DFT results

orthorhombic RuSb (space group Pnma), r²SCAN geometry, b < a < c setting | r²SCAN + Boltzmann transport with a constant mean free path (remark: this method missed its lab check; a component's sign depends on the scattering that is assumed) | 295 K ordinary Hall coeff. (low field, B along a, − for electrons, + for holes): 2.46 ×10⁻¹⁰ m³/C | ordinary R_H at 295 K (H ∥ b, low-field limit, negative if electron-like): 0.747 ×10⁻¹⁰ m³/C | R_H (ordinary, B → 0, B ∥ c, T = 295 K, negative if electron-like): 1.59 ×10⁻¹⁰ m³/C | 295 K ordinary Hall coeff. (low field, avg. over directions, − for electrons, + for holes): 1.60 ×10⁻¹⁰ m³/C
tetragonal Ru₂LaP₂ (space group I4/mmm), relaxed using the r2SCAN functional | LAK + Boltzmann transport with a constant mean free path (remark: the same calculation in r2SCAN missed its lab check) | 295 K ordinary Hall coeff. (low field, B along a, − for electrons, + for holes): 1.33 ×10⁻¹⁰ m³/C | R_H (ordinary, B → 0, B ∥ c, T = 295 K, negative if electron-like): -3.59 ×10⁻¹⁰ m³/C | 295 K ordinary Hall coeff. (low field, avg. over directions, − for electrons, + for holes): -0.311 ×10⁻¹⁰ m³/C
orthorhombic AlY₂ (space group Pnma), r²SCAN geometry, b < a < c setting | r²SCAN + Boltzmann transport with a constant relaxation time (remark: this method missed its lab check on Hall coefficients for a constant mean free path) | 295 K ordinary Hall coeff. (low field, B along a, − for electrons, + for holes): 0.367 ×10⁻¹⁰ m³/C | ordinary R_H at 295 K (H ∥ b, low-field limit, negative if electron-like): 1.80 ×10⁻¹⁰ m³/C | R_H (ordinary, B → 0, B ∥ c, T = 295 K, negative if electron-like): -9.62 ×10⁻¹⁰ m³/C | 295 K ordinary Hall coeff. (low field, avg. over directions, − for electrons, + for holes): -2.49 ×10⁻¹⁰ m³/C
shandite-type In₂Ni₃S₂, relaxed using the r2SCAN functional | r²SCAN + Boltzmann transport with a constant relaxation time (remark: this method missed its lab check on Hall coefficients for a constant mean free path; so anisotropic that a polycrystal's value can lie far from the mean) | 295 K ordinary Hall coeff. (low field, B along a, − for electrons, + for holes): -2.77 ×10⁻¹⁰ m³/C | R_H (ordinary, B → 0, B ∥ c, T = 295 K, negative if electron-like): 1.87 ×10⁻¹⁰ m³/C | 295 K ordinary Hall coeff. (low field, avg. over directions, − for electrons, + for holes): -1.23 ×10⁻¹⁰ m³/C
orthorhombic Al₄NiLu (space group Cmcm), at the r2SCAN equilibrium geometry, lattice constants ordered a < c < b | r²SCAN + Boltzmann transport with a constant relaxation time (remark: this method missed its lab check on Hall coefficients for a constant mean free path; so anisotropic that a polycrystal's value can lie far from the mean) | 295 K ordinary Hall coeff. (low field, B along a, − for electrons, + for holes): 2.17 ×10⁻¹⁰ m³/C | ordinary R_H at 295 K (H ∥ b, low-field limit, negative if electron-like): 1.11 ×10⁻¹⁰ m³/C | R_H (ordinary, B → 0, B ∥ c, T = 295 K, negative if electron-like): 0.571 ×10⁻¹⁰ m³/C | 295 K ordinary Hall coeff. (low field, avg. over directions, − for electrons, + for holes): 1.28 ×10⁻¹⁰ m³/C
hexagonal Y₅Ge₃C (space group P6₃/mcm), relaxed using the r2SCAN functional | PBEsol + Boltzmann transport with a constant mean free path (remark: the same calculation in r2SCAN missed its lab check; so anisotropic that a polycrystal's value can lie far from the mean) | 295 K ordinary Hall coeff. (low field, B along a, − for electrons, + for holes): 9.92 ×10⁻¹⁰ m³/C | R_H (ordinary, B → 0, B ∥ c, T = 295 K, negative if electron-like): -21.7 ×10⁻¹⁰ m³/C | 295 K ordinary Hall coeff. (low field, avg. over directions, − for electrons, + for holes): -0.630 ×10⁻¹⁰ m³/C
hexagonal Ag₂Ba (space group P6/mmm), relaxed using the r2SCAN functional | PBEsol + Boltzmann transport with a constant mean free path (remark: the same calculation in r2SCAN missed its lab check) | 295 K ordinary Hall coeff. (low field, B along a, − for electrons, + for holes): -7.68 ×10⁻¹⁰ m³/C | R_H (ordinary, B → 0, B ∥ c, T = 295 K, negative if electron-like): -7.17 ×10⁻¹⁰ m³/C | 295 K ordinary Hall coeff. (low field, avg. over directions, − for electrons, + for holes): -7.51 ×10⁻¹⁰ m³/C
shandite-type Pb₂Pd₃Se₂, relaxed using the r2SCAN functional | r²SCAN + spin-orbit coupling + Boltzmann transport with a constant relaxation time (remark: the same calculation in r2SCAN missed its lab check on Hall coefficients for a constant mean free path; the mean Hall coefficient's sign depends on the scattering that is assumed) | 295 K ordinary Hall coeff. (low field, B along a, − for electrons, + for holes): -20.3 ×10⁻¹⁰ m³/C | R_H (ordinary, B → 0, B ∥ c, T = 295 K, negative if electron-like): 6.76 ×10⁻¹⁰ m³/C | 295 K ordinary Hall coeff. (low field, avg. over directions, − for electrons, + for holes): -11.3 ×10⁻¹⁰ m³/C
orthorhombic Pd₂LuGe (space group Pnma), r2SCAN-optimized geometry, lattice parameters a > b > c | r²SCAN + Boltzmann transport with a constant relaxation time (remark: this method missed its lab check on Hall coefficients for a constant mean free path) | 295 K ordinary Hall coeff. (low field, B along a, − for electrons, + for holes): -11.6 ×10⁻¹⁰ m³/C | ordinary R_H at 295 K (H ∥ b, low-field limit, negative if electron-like): -4.84 ×10⁻¹⁰ m³/C | R_H (ordinary, B → 0, B ∥ c, T = 295 K, negative if electron-like): -7.60 ×10⁻¹⁰ m³/C | 295 K ordinary Hall coeff. (low field, avg. over directions, − for electrons, + for holes): -8.00 ×10⁻¹⁰ m³/C
BaPdSn3 (space group I4mm), r2SCAN structure | LAK + Boltzmann transport with a constant mean free path (remark: the same calculation in r2SCAN missed its lab check; a component's sign depends on the scattering that is assumed) | 295 K ordinary Hall coeff. (low field, B along a, − for electrons, + for holes): -0.443 ×10⁻¹⁰ m³/C | R_H (ordinary, B → 0, B ∥ c, T = 295 K, negative if electron-like): 5.82 ×10⁻¹⁰ m³/C | 295 K ordinary Hall coeff. (low field, avg. over directions, − for electrons, + for holes): 1.65 ×10⁻¹⁰ m³/C
orthorhombic In₄Rh₂Sc₅ (space group Pbam), relaxed using the r2SCAN functional, c the shortest axis and b the longest | r²SCAN + Boltzmann transport with a constant relaxation time (remark: this method missed its lab check on Hall coefficients for a constant mean free path; a component's sign depends on the scattering that is assumed; so anisotropic that a polycrystal's value can lie far from the mean) | 295 K ordinary Hall coeff. (low field, B along a, − for electrons, + for holes): -0.283 ×10⁻¹⁰ m³/C | ordinary R_H at 295 K (H ∥ b, low-field limit, negative if electron-like): -0.647 ×10⁻¹⁰ m³/C | R_H (ordinary, B → 0, B ∥ c, T = 295 K, negative if electron-like): -5.28 ×10⁻¹⁰ m³/C | 295 K ordinary Hall coeff. (low field, avg. over directions, − for electrons, + for holes): -2.07 ×10⁻¹⁰ m³/C
trigonal platinum dibismuthide (space group P31m), relaxed using the r2SCAN functional | r²SCAN + spin-orbit coupling + Boltzmann transport with a constant mean free path (remark: the same calculation in r2SCAN missed its lab check; without dispersion, so weakly bound layers or chains may lie too far apart) | 295 K ordinary Hall coeff. (low field, B along a, − for electrons, + for holes): 4.42 ×10⁻¹⁰ m³/C | R_H (ordinary, B → 0, B ∥ c, T = 295 K, negative if electron-like): 20.5 ×10⁻¹⁰ m³/C | 295 K ordinary Hall coeff. (low field, avg. over directions, − for electrons, + for holes): 9.77 ×10⁻¹⁰ m³/C
orthorhombic Ba₂NaO (space group Cmme), at the r2SCAN equilibrium geometry, lattice constants ordered a < c < b | HSE06 + Boltzmann transport with a constant relaxation time (remark: the same calculation in r2SCAN missed its lab check on Hall coefficients for a constant mean free path; without dispersion, so weakly bound layers or chains may lie too far apart) | 295 K ordinary Hall coeff. (low field, B along a, − for electrons, + for holes): 5.06 ×10⁻¹⁰ m³/C | ordinary R_H at 295 K (H ∥ b, low-field limit, negative if electron-like): -5.64 ×10⁻¹⁰ m³/C | R_H (ordinary, B → 0, B ∥ c, T = 295 K, negative if electron-like): -7.07 ×10⁻¹⁰ m³/C | 295 K ordinary Hall coeff. (low field, avg. over directions, − for electrons, + for holes): -2.55 ×10⁻¹⁰ m³/C
alpha′-InAg₃ (space group Pm-3m), relaxed using the r2SCAN functional | PBEsol + Boltzmann transport with a constant mean free path (remark: the same calculation in r2SCAN missed its lab check) | ordinary low-field Hall coefficient R_H at 295 K (negative for electrons): 0.018 ×10⁻¹⁰ m³/C
rhombohedral Zn₁₇Lu₂ (space group R-3m), relaxed using the r2SCAN functional | PBEsol + Boltzmann transport with a constant mean free path (remark: the same calculation in r2SCAN missed its lab check; the mean Hall coefficient's sign depends on the scattering that is assumed) | 295 K ordinary Hall coeff. (low field, B along a, − for electrons, + for holes): 1.24 ×10⁻¹⁰ m³/C | R_H (ordinary, B → 0, B ∥ c, T = 295 K, negative if electron-like): 3.65 ×10⁻¹⁰ m³/C | 295 K ordinary Hall coeff. (low field, avg. over directions, − for electrons, + for holes): 2.04 ×10⁻¹⁰ m³/C
LiPd (space group P-6m2), r2SCAN structure | HSE06 + Boltzmann transport with a constant relaxation time (remark: the same calculation in r2SCAN missed its lab check on Hall coefficients for a constant mean free path; so anisotropic that a polycrystal's value can lie far from the mean) | 295 K ordinary Hall coeff. (low field, B along a, − for electrons, + for holes): -1.30 ×10⁻¹⁰ m³/C | R_H (ordinary, B → 0, B ∥ c, T = 295 K, negative if electron-like): -1.64 ×10⁻¹⁰ m³/C | 295 K ordinary Hall coeff. (low field, avg. over directions, − for electrons, + for holes): -1.41 ×10⁻¹⁰ m³/C